formula & space group & case & functional & remark & result \\
\hline
H4CoO2BrCl & Cm & spins alternating (110) planes & AM05 & doubtful: it includes the strain energy of another functional's geometry & energy relative to the ferromagnetically initialized state -14.77 meV per Co atom \\
MnKH3 & Pm-3m, #221 & - & PW91 & - & net spin moment 0.00 μ_B/atom \\
Ni3Ru5 & Im-3m, #229 & - & DFT-PBEsol & - & lattice parameter a 5.843 Å; crystallographic density Dx 11.34 g/cc; average nearest-neighbor distance 2.530 Å \\
Sn8AgCo & C222, #21 & - & optB86b-vdW & - & density of states within about 0.2 eV of the Fermi energy 0.473 states/eV per atom \\